{"compound": "Na6PBi", "space_group": "No. 187", "system": "neutral vacancy on the Na sublattice (3-fold site), 24-atom host supercell", "method": "mBJ", "remark": "doubtful", "cell spin magnetic moment [μ_B]": 1}